DFT results

We ran LDA on a neutral N vacancy (site 4 of 4) in ordered In0.75Ga0.25N (No. 156) (supercell of 32 atoms) (remark: doubtful) and found that its net spin moment of the cell is 0.000 μB and its largest spin moment on one atom is 0.000 μB. When a neutral Cs vacancy in caesium calcium hydride (No. 166) (-1% biaxial strain in the (111) plane of the ordered structure, 45-atom supercell) is calculated with PW91 (remark: doubtful), the net spin moment of the cell is 0.030 μB and the largest spin moment on one atom is 0.001 μB. We ran PBE on a Ba-for-La substitution in LaYAl2O6 (No. 155) (on 1 of 4 sublattice sites) (remark: doubtful) and found that its net spin moment of the cell is 0.108 μB and its largest spin moment on one atom is 0.009 μB. When a neutral Ge vacancy (site 1 of 4) in Ge4Si (C2/m) (30-atom cell) is calculated with LDA (remark: doubtful), the net spin moment of the cell is 0.000 μB. We ran PBE+U on a Zr-for-vanadium substitution in trisodium orthovanadate (No. 121) (on 1 of 4 sublattice sites) and found that its net spin moment of the cell is 1 μB and its largest spin moment on one atom is 0.163 μB. We ran PBEsol+D3(BJ) on a N-for-O substitution (next to 3 In and 1 Zn) in CdZnIn4O8 (No. 119) (on 1 of 16 sublattice sites) and found that its net spin moment of the cell is 1 μB and its largest spin moment on one atom is 0.413 μB. When a neutral Ga vacancy (site 4 of 5) in InGa5As6 (No. 1) (supercell of 24 atoms) is calculated with r²SCAN (remark: doubtful: the moment doesn't fit the electron count, so bands are partly filled on this k-mesh), the net spin moment of the cell is 0.554 μB and the largest spin moment on one atom is 0.099 μB. We ran HSE06 on a neutral Al vacancy (site 1 of 3) in Ga3Al3PSb5 (No. 156) (supercell of 36 atoms) and found that its net spin moment of the cell is 0.982 μB and its largest spin moment on one atom is 0.125 μB. We ran PBEsol on a neutral Ge vacancy in SnGeO4 (Pnc2) (24-atom cell) and found that its net spin moment of the cell is 4 μB and its largest spin moment on one atom is 0.473 μB. We ran optB88-vdW on a Sc-for-Mo substitution (site 2 of 3) in ordered W0.25Mo0.75S2 (No. 25) (on 1 of 6 sublattice sites) (remark: doubtful) and found that its net spin moment of the cell is 0.952 μB. When a neutral Zr vacancy (8-fold site) in ordered Zr0.75Ti0.25O2 (No. 121) (supercell of 24 atoms) is calculated with PBEsol, the net spin moment of the cell is 4 μB and the largest spin moment on one atom is 0.488 μB. We ran PBE on a neutral Ge vacancy (site 3 of 3) in Ge3Sn2SiN8 (No. 6) (supercell of 28 atoms) and found that its net spin moment of the cell is 4 μB and its largest spin moment on one atom is 0.847 μB. When a Pb-for-Bi substitution in a sheet of BiSbSeTe2 (on 1 of 4 sublattice sites) is calculated with LDA (remark: doubtful: the moment doesn't fit the electron count, so bands are partly filled on this k-mesh), the net spin moment of the cell is 0.716 μB and the largest spin moment on one atom is 0.053 μB. When a neutral N vacancy (site 1 of 4) in InAl3N4 (P3m1) (32-atom cell) is calculated with PBE (remark: doubtful), the net spin moment of the cell is 0.406 μB and the largest spin moment on one atom is 0.014 μB. When a neutral O vacancy (next to 2 Ta) in TaNbO5 (No. 6) (supercell of 28 atoms) is calculated with PBEsol (remark: doubtful), the net spin moment of the cell is 0.477 μB and the largest spin moment on one atom is 0.037 μB. We ran PBEsol on a neutral In vacancy (site 1 of 2) in InAl2N3 (P3m1) (36-atom cell) (remark: doubtful: the moment doesn't fit the electron count, so bands are partly filled on this k-mesh) and found that its net spin moment of the cell is 2.356 μB and its largest spin moment on one atom is 0.542 μB.